- N(ads) on the (Al,Ni)-terminated (110) face of NiAl, N areal density 1.4 nm⁻², minimum-energy site: BEEF-vdW on rescaled rev-vdW-DF2 geometries (remark: the same calculation in rev-vdW-DF2 missed its lab check on pure metals) adsorption energy of N relative to gas-phase NH3 − 3/2 H2 (negative = exothermic) 0.75 eV
- In-N cleavage by OH⁻(aq) in a model of InN in alkali (cluster: [In(OH)3-NH2]⁻), 3 extra explicit H2O, [etchant] = 1 M, hydrolysis pathway: LC-ωPBE-D3(BJ)/SMD//B3LYP-D4 (remark: this method missed its lab check; the change with temperature is unreliable; continuum solvation is poor at so high a charge; the metal has fewer neighbors than in many solids, so may react far more easily than its film; the metal may hold too few waters; ωB97M-V's barriers on metals are below measured ones) log10 of the reaction rate per bond in 1/s from the Eyring equation at 80 °C with 1 M etchant 9.5
- wurtzite GaN (P63mc), P on N's site next to interstitial N, in its lowest form at each charge: DFT-HSE06 (remark: not checked against measurements) change in defect formation energy at -1.5% volumetric strain under hydrostatic deformation, charge state 0 411 meV, change in defect formation energy at +1.5% volumetric strain under hydrostatic deformation, charge state 0 -400 meV, formation enthalpy change of the defect in charge state 0 with -2% equibiaxial strain in the (001) plane 859 meV, formation enthalpy change of the defect in charge state 0 with +2% equibiaxial strain in the (001) plane -852 meV, formation enthalpy change of the defect in charge state 0 with uniaxial loading along [100] to -1% strain, preferred orientation 71 meV, formation enthalpy change of the defect in charge state 0 with uniaxial loading along [100] to +1% strain, preferred orientation -184 meV
- gas-phase reaction AlH2Cl → AlH + HCl: transition-state theory on PBE0-D3(BJ) with Lindemann falloff (remark: the same calculation in ωB97M-V missed its lab check on main-group rates) log10 k(T, p) in s⁻¹ for T = 300 °C, p = 100 Pa, bath gas N2 -14.1
- H2Se adsorbed on the bare (110) facet of Mo, coverage 0.89 per nm², reacted: split into Se (on Mo) and 2 × H (on Mo), 2 Se-H bonds opened: vdW-DF2 (remark: the same calculation in r2SCAN+rVV10 missed its lab check; other products may be lower) adsorption energy of the reacted state relative to the gas-phase molecule (negative if exothermic) -4.03 eV
- h-BN, H-H pair (H(i)–H(i)), at the measured lattice, charge -1, spin 1/2, about C2h symmetry, nucleus: B with 1 H at 1.41 Å and 3 N at 1.49 to 1.50 Å, 1.41 Å from the atom with the most spin, mean of 2 alike: DFT-HSE06 (remark: this charge is never the stable one; in a test radical the isotropic part was over 25% off the all-electron value) smallest-magnitude principal value of the ¹¹B hyperfine tensor 32.9 MHz, boron-11 HFC principal value (second largest in magnitude) 32.9 MHz, principal ¹¹B hyperfine coupling constant with the largest absolute value 83.8 MHz, core-polarization contribution to the ¹¹B isotropic hyperfine coupling constant -19.4 MHz
- the product complex of the gas-phase ligand exchange IrF6 + AlCl3 → IrClF5 + AlCl2F, quartet: ωB97M-V//ωB97X-D3(BJ) (remark: not checked against measurements; strong spin-orbit coupling is left out) enthalpy at 298 K with respect to the infinitely separated reactants -185.5 kJ mol⁻¹
- bare Ir(111), C atom (bonded to 3 H and C) of intact adsorbed EtOH, coverage 0.98 per nm²: PBEsol ΔSCF on r2SCAN+rVV10 geometries (remark: not checked against measurements) core-level C 1s binding-energy shift (relative to C bonded to 3 H and C in gaseous EtOH, after adding the adsorbate-free surface's work function) -0.84 eV
- wurtzite GaN with Lu on 8.33% of the cation sites, (0001) film at -2% biaxial strain, one quasi-random Ga44Lu4N48 cell, uniform polarization reversal through the layered hexagonal structure: DFT (LDA) (remark: the same calculation in r2SCAN+rVV10 missed its lab check; real films switch at far lower fields) intrinsic E_c from the steepest slope of the path (forward) 51.5 MV/cm, backward-switching intrinsic E_c, from the steepest gradient of the energy–polarization path 52.7 MV/cm
- O_3≡Si• center near the Si(110)/nitrided SiO2 interface, 6.1 angstroms inside the SiO2 (amorphous) from interface 1: DFT-HSE06 (remark: one site in one model; this method missed its lab check) ΔQ = (Σ m_i ΔR_i²)^½ between charge states +1 and 0 3.6 amu^½ Å
- anatase-type TiO2 with a clean exposed (101) plane, ordered monolayer of the thiol C12H10S (R-SH → RS* + H*, R = biphenyl-4-yl, H* on a surface anion), 3.45 × 10¹⁴ molecules/cm², 2 per cell: rev-vdW-DF2 (remark: this kind of calculation missed its lab check; such tilts were far too large; protons moved, so the layer isn't quite the equation's product) average tail tilt angle from the surface normal 44.5 deg
- wurtzite BeO (P63mc), C on Be's site, charge -4, C relaxed off the site, like an interstitial beside a vacancy, no free-carrier scattering, 1e20 defects/cm³: r2SCAN + T-matrix and Boltzmann transport (remark: this method missed its lab check on dopants that give free carriers; the defect's scattering is probably a little low) mean phonon-defect scattering rate τ⁻¹ at a frequency of 3 THz 10 ns⁻¹, mean phonon-defect scattering rate τ⁻¹ at a frequency of 4 THz 50 ns⁻¹, mean phonon-defect scattering rate τ⁻¹ at a frequency of 6 THz 280 ns⁻¹, mean phonon-defect scattering rate τ⁻¹ at a frequency of 8 THz 310 ns⁻¹, mean phonon-defect scattering rate τ⁻¹ at a frequency of 12 THz 290 ns⁻¹, mean phonon-defect scattering rate τ⁻¹ at a frequency of 16 THz 350 ns⁻¹
- the (20-25) twin boundary in WC-type MoP: DFT-r2SCAN (remark: not checked against measurements; a lower structure may exist; may depend on the cell's size) grain boundary formation energy 1.671 J/m², interface excess volume per area 0.28 Å
- ferroelectric orthorhombic HfO2, oxygen divacancy (Vac(O)–Vac(O)), lowest-energy structure taken separately for each charge: DFT-r2SCAN (remark: its two charges lie on unlike sites or axes; not checked against measurements) (-2/0) CTL above the VBM 4.36 eV, pressure coefficient of ε(0/-2) − E_V 13 meV/GPa, pressure dependence of the (0/-2) level depth below E_C, d(E_C − E_T)/dP -2 meV/GPa
- dissociative electron attachment to gas-phase CHFClI yielding CHFCl⁻ + I: r2SCAN-D4//ωB97X-D3(BJ) (remark: not checked against measurements) thermochemical onset at 0 K 1.00 eV
- aqueous conversion of [MoO2(C3H3O4)(OH)(H2O)] (distorted octahedral, singlet, ligand bound by 2 carboxyl O, protonated at carboxyl O) to [MoO2(C3H3O4)(OH)(H2O)2] (octahedral, singlet, ligand bound by 1 carboxyl O, protonated at carboxyl O), balanced by liquid water; ligand, in any protonation state: malonate: r2SCAN-D4/SMD//B3LYP-D4 with no outer waters (remark: not checked against measurements) standard Gibbs free energy change at 25 °C -3.7 kJ mol⁻¹
- orthorhombic (Pca2_1) Hf0.5Zr0.5O2(001) ferroelectric capacitor with W(110) electrodes at zero bias, 8 cation planes thick, ordered alloy, bcc W strained to fit the film, abrupt single-domain model, polarization counted from cubic fluorite, with 1/2 H added for each outermost cation at its top interface, polarized away from the top interface, at the interface that the polarization points away from: r2SCAN+rVV10 (remark: not checked against measurements) distance between the film's outermost cation plane and the first electrode plane 2.84 Å, buckling of the interfacial electrode plane 0.28 Å, QTAIM charge per unit area on the closer half of the electrode 4.51 e/nm², average net Bader charge of the outermost H in the film -0.48 e, average net Bader charge of the outermost O in the film -1.25 e, z(outermost H) − z(outermost cations) in the film (z pointing outward) 1.70 Å
- Ru(0001), with a quarter layer of O in hcp hollows (2×2), Al atom (bonded to 2 C and Cl, and to O of the surface) of intact adsorbed AlMe2Cl, coverage 0.99 per nm²: r2SCAN on r2SCAN+rVV10 geometries net Bader charge of the aluminum atom in the ground state 2.32 e, Bader charge of Al with the core hole (hole charge included) 2.44 e, increase in the adsorbate's Bader electron population with the core hole (an overestimate of the charge transfer) 0.38
- loss of one Cl atom from adsorbed CH3Cl to the surface, forming CH3* and Cl*, on Si-terminated CoSi2(111): RPBE//rev-vdW-DF2 E_TS − E(gas-phase reactant) 1.35 eV
- GaInO4Zn (P2/m), Sn-H pair (Sn(Ga)–H(i)), cation-ordered structure, total magnetic moment 1 μB for q = +1 and 0 μB for q = 0, metastable configuration at q = 0: DFT-HSE06 (remark: one charge is never the lowest (negative U); the pair isn't bound at some charges) ΔQ in the one-dimensional configuration coordinate diagram (+1/0) 7.52 amu^½ Å, maximum atomic displacement between charge states +1 and 0 1.25 Å
- layered hexagonal (held flat) AlN with Sc on 25% of the cation sites, with the dopants filling adjacent basal planes in turn, stress-free, Al36Sc12N48 cell: DFT-PBEsol lattice parameter a 3.435 Å, c-axis lattice constant 4.184 Å
- MoSi2 (I4/mmm), Sn impurity, element-rich limits at μ_i = μ_i(pure element) or where a vacancy formation energy reaches zero, other compounds neglected: PBEsol on r2SCAN geometries (remark: not checked against measurements; may not be converged with the cell's size; a lower, disordered structure isn't counted; this route is in doubt) activation energy for interstitial diffusion at equilibrium under Mo-rich conditions, referenced to the most stable site 8.47 eV, activation energy for interstitial diffusion at equilibrium under Si-rich conditions, referenced to the most stable site 7.57 eV
- breakdown of CNH already adsorbed on Si-terminated NiSi2(111) into NH* and adsorbed C: harmonic transition-state theory on optB88-vdW//rev-vdW-DF2 (remark: the same calculation in rev-vdW-DF2 missed its lab check on barriers; the surface itself rearranges) log10 of the forward rate constant in s⁻¹ at 200 °C -3.8, log10 of the forward rate constant in s⁻¹ at 300 °C -0.9, log10 of the forward rate constant in s⁻¹ at 400 °C 1.1
- O vacancy in amorphous In–Ga–Zn–O with a cation ratio In:Ga:Zn of 5:1:3, Fermi level at the conduction band edge, relative to ½O2: DFT-r2SCAN (remark: a learned potential made the glass; not checked against measurements) inter-sample standard deviation of the lowest formation energy plus the long-range migration barrier, charge state +2 0.22 eV
- W (110), bare, (1,3-cyclohexadiene)(p-cymene)ruthenium adsorbed, supercell area 1.13 nm², p_gas = 10 Pa: transition-state theory on optB88-vdW//r2SCAN+rVV10 (remark: not checked against measurements; crowded by its periodic images; the adsorbed molecule has a nearly broken bond) log10 of the equilibrium site occupancy (fraction of sites) by the intact molecule at 250 °C, neglecting reactions 0.0
- GaP (F-43m), (111) extrinsic stacking fault, periodic images 50 Å apart: DFT-r2SCAN (remark: not checked against measurements) calculated decrease in band gap 0.031 eV, valence band maximum relative to that of the perfect crystal 0.020 eV, ΔE_c relative to the perfect crystal (positive = higher in energy) -0.011 eV
- Al3Sc (Pm-3m), Ga substituting for Al (Ga(Al)): r2SCAN + defect scattering theory (remark: not checked against measurements) Δρ_0/c in the dilute limit 0.233 μΩ cm per at.%
- perovskite SrHfO3 with 1 Ga for Hf and 1 interstitial H in 8 formula units, lowest arrangement found, stress-free, space group P1, pseudocubic axes a ≤ b ≤ c: DFT-PBEsol (remark: not checked against measurements; includes local shifts around the defects) average polar shift of Hf in the a direction 0.001 Å, average b-axis polar displacement of hafnium atoms 0.003 Å, mean polar displacement Δ_Hf along c 0.017 Å, ionic polarisation (point-charge model, formal valences) 1.6 μC cm⁻²
- aqueous equilibrium [Ru(H2O)6]³⁺ + C2H4O7P2⁴⁻ ⇌ [Ru(C2H5O7P2)(OH)(H2O)3]⁻ + 2 H2O, ligand, in any protonation state: 1-hydroxyethane-1,1-diphosphonate: ωB97M-V/C-PCM//B3LYP-D4 with no outer waters (remark: the same calculation in ωB97M-V/SMD missed its lab check) log K for binding at 25 °C 84.8
- [Sc(OH)3(H2O)3] in aqueous solution, distorted coordination octahedron, total spin 0: ωB97M-V/SMD//B3LYP-D4 with no outer waters Wiberg index for the scandium–hydroxide bond 0.71, Sc–O(water) Wiberg bond order 0.25
- CdS (P63mc), (0001) I1 intrinsic stacking fault, ε_∥ = +2% (biaxial, in-plane, tension positive): PBEsol on r2SCAN geometries (remark: not checked against measurements) planar fault energy 6.3 mJ/m²
- gaseous V(NMe2)3, name: tris(dimethylamido)vanadium: ωB97M-V//ωB97X-D3(BJ) energy of the optimised cation relative to the vertically ionised molecule -0.69 eV